| Crystal | Symmetry | Functional | Result |
|---|---|---|---|
| C3H15Mo3N3S4 | P-1 | r²SCAN+rVV10 shifted to the HSE06 gap | n_∞ 2.66; electronic part of the relative permittivity (ε_el) 7.08; optical constant n at 589 nm 2.42; long-wavelength birefringence 0.041; birefringence at a wavelength of 589 nm 0.043; photon energy at which the direct absorption coefficient reaches 1 μm⁻¹ 1.15 eV |
| Pb2Hg2Rb3Cs | Pm | r²SCAN shifted to the HSE06 gap | n_∞ 3.70; electronic part of the relative permittivity (ε_el) 13.7; optical constant n at 589 nm 2.59; long-wavelength birefringence 0.890; birefringence at a wavelength of 589 nm 1.044; photon energy at which the direct absorption coefficient reaches 1 μm⁻¹ 0.67 eV |
| Na2CoCO7S | P21 | r²SCAN+U shifted to the HSE06 gap | n_∞ 1.55; electronic part of the relative permittivity (ε_el) 2.42; optical constant n at 589 nm 1.57; long-wavelength birefringence 0.094; birefringence at a wavelength of 589 nm 0.100; reciprocal dispersive power 61 |
| C12H12N4O7 | P21 | r²SCAN+rVV10 shifted to the HSE06 gap | n_∞ 1.84; electronic part of the relative permittivity (ε_el) 3.39; optical constant n at 589 nm 1.95; long-wavelength birefringence 0.307; birefringence at a wavelength of 589 nm 0.390; reciprocal dispersive power 7.4 |
| TcIrLi4O6 | C2 | r²SCAN shifted to the HSE06 gap | n_∞ 2.46; electronic part of the relative permittivity (ε_el) 6.06; optical constant n at 589 nm 2.82; long-wavelength birefringence 0.669; birefringence at a wavelength of 589 nm 1.270; photon energy at which the direct absorption coefficient reaches 1 μm⁻¹ 1.95 eV |
| P4O6 | P21/m | r²SCAN+rVV10 shifted to the HSE06 gap | n_∞ 1.80; electronic part of the relative permittivity (ε_el) 3.23; optical constant n at 589 nm 1.84; long-wavelength birefringence 0.126; birefringence at a wavelength of 589 nm 0.151; reciprocal dispersive power 28 |
| Mn3CaK4F12 | Im-3m | r²SCAN+U shifted to the HSE06 gap | n_∞ 1.45; electronic part of the relative permittivity (ε_el) 2.11; optical constant n at 589 nm 1.46; reciprocal dispersive power 79; photon energy at which the direct absorption coefficient reaches 1 μm⁻¹ 6.51 eV; calculated E_onset − E_g 1.58 eV |
| Rb4AuHCl2 | P2/m | r²SCAN+rVV10 shifted to the HSE06 gap | n_∞ 1.71; electronic part of the relative permittivity (ε_el) 2.92; optical constant n at 589 nm 1.77; long-wavelength birefringence 0.020; birefringence at a wavelength of 589 nm 0.032; reciprocal dispersive power 16 |
| ZnCl2·3H2O | P-1 | r²SCAN+rVV10 shifted to the HSE06 gap | n_∞ 1.59; electronic part of the relative permittivity (ε_el) 2.54; optical constant n at 589 nm 1.61; long-wavelength birefringence 0.042; birefringence at a wavelength of 589 nm 0.044; reciprocal dispersive power 52 |
| SnVO5P | P-1 | r²SCAN+U shifted to the HSE06 gap | n_∞ 2.02; electronic part of the relative permittivity (ε_el) 4.09; optical constant n at 589 nm 2.13; long-wavelength birefringence 0.054; birefringence at a wavelength of 589 nm 0.140; photon energy at which the direct absorption coefficient reaches 1 μm⁻¹ 2.37 eV |
| Mo2O2(PO4)(P2O7) | C2/c | r²SCAN+U shifted to the HSE06 gap | n_∞ 3.45; electronic part of the relative permittivity (ε_el) 11.9; optical constant n at 589 nm 1.84; long-wavelength birefringence 3.068; birefringence at a wavelength of 589 nm 0.437; photon energy at which the direct absorption coefficient reaches 1 μm⁻¹ 0.27 eV |
| Ba2SrWO6 | Fm-3m | r²SCAN shifted to the HSE06 gap | n_∞ 2.02; electronic part of the relative permittivity (ε_el) 4.09; optical constant n at 589 nm 2.07; reciprocal dispersive power 28; photon energy at which the direct absorption coefficient reaches 1 μm⁻¹ 4.65 eV; calculated E_onset − E_g 0.41 eV |
| Os2ZnSr6O12 | C2/m | r²SCAN shifted to the HSE06 gap | n_∞ 2.20; electronic part of the relative permittivity (ε_el) 4.86; optical constant n at 589 nm 2.39; long-wavelength birefringence 0.200; birefringence at a wavelength of 589 nm 0.376; photon energy at which the direct absorption coefficient reaches 1 μm⁻¹ 2.88 eV |
| AlAgCaF6 | P-31c | r²SCAN shifted to the HSE06 gap | n_∞ 1.45; electronic part of the relative permittivity (ε_el) 2.11; optical constant n at 589 nm 1.46; long-wavelength birefringence 0.019; birefringence at a wavelength of 589 nm 0.020; reciprocal dispersive power 87 |
| ordered Ba3As0.5P1.5 | R3 | r²SCAN+rVV10 shifted to the HSE06 gap | n_∞ 2.61; electronic part of the relative permittivity (ε_el) 6.82; optical constant n at 589 nm 3.50; long-wavelength birefringence 0.134; birefringence at a wavelength of 589 nm 0.827; photon energy at which the direct absorption coefficient reaches 1 μm⁻¹ 1.70 eV |
| FeTlNa2O4 | P2/m | r²SCAN+U shifted to the HSE06 gap | n_∞ 2.07; electronic part of the relative permittivity (ε_el) 4.28; optical constant n at 589 nm 2.16; long-wavelength birefringence 0.202; birefringence at a wavelength of 589 nm 0.243; photon energy at which the direct absorption coefficient reaches 1 μm⁻¹ 3.34 eV |
| NO2TaF6 | Cmmm | r²SCAN+rVV10 shifted to the HSE06 gap | n_∞ 1.56; electronic part of the relative permittivity (ε_el) 2.44; optical constant n at 589 nm 1.58; long-wavelength birefringence 0.237; birefringence at a wavelength of 589 nm 0.247; reciprocal dispersive power 59 |
| MnTlIO6 | P312 | r²SCAN shifted to the HSE06 gap | n_∞ 2.11; electronic part of the relative permittivity (ε_el) 4.46; optical constant n at 589 nm 2.22; long-wavelength birefringence 0.094; birefringence at a wavelength of 589 nm 0.103; photon energy at which the direct absorption coefficient reaches 1 μm⁻¹ 3.21 eV |
| Pd4TiZr2Sb4 | I-42m | r²SCAN shifted to the HSE06 gap | n_∞ 4.17; electronic part of the relative permittivity (ε_el) 17.4; optical constant n at 589 nm 4.96; long-wavelength birefringence 0.060; birefringence at a wavelength of 589 nm 0.198; photon energy at which the direct absorption coefficient reaches 1 μm⁻¹ 1.42 eV |
| ZrWMoO8 | P3m1 | r²SCAN+rVV10 shifted to the HSE06 gap | n_∞ 2.01; electronic part of the relative permittivity (ε_el) 4.04; optical constant n at 589 nm 2.06; long-wavelength birefringence 0.032; birefringence at a wavelength of 589 nm 0.034; reciprocal dispersive power 27 |
| Zn2Sr2Sb2O | P63/mmc | r²SCAN shifted to the HSE06 gap | n_∞ 3.03; electronic part of the relative permittivity (ε_el) 9.21; optical constant n at 589 nm 3.62; long-wavelength birefringence 0.545; birefringence at a wavelength of 589 nm 0.931; photon energy at which the direct absorption coefficient reaches 1 μm⁻¹ 1.77 eV |
| VSe2Br2 | P-1 | r²SCAN+rVV10 shifted to the HSE06 gap | n_∞ 2.60; electronic part of the relative permittivity (ε_el) 6.76; optical constant n at 589 nm 2.94; long-wavelength birefringence 0.257; birefringence at a wavelength of 589 nm 0.405; photon energy at which the direct absorption coefficient reaches 1 μm⁻¹ 2.22 eV |
| AuPbF5 | C2/c | r²SCAN+rVV10 shifted to the HSE06 gap | n_∞ 1.79; electronic part of the relative permittivity (ε_el) 3.20; optical constant n at 589 nm 1.84; long-wavelength birefringence 0.210; birefringence at a wavelength of 589 nm 0.264; photon energy at which the direct absorption coefficient reaches 1 μm⁻¹ 2.74 eV |
| SnMg2F6 | P-31m | r²SCAN shifted to the HSE06 gap | n_∞ 1.58; electronic part of the relative permittivity (ε_el) 2.50; optical constant n at 589 nm 1.61; long-wavelength birefringence 0.001; birefringence at a wavelength of 589 nm 0.000; reciprocal dispersive power 33 |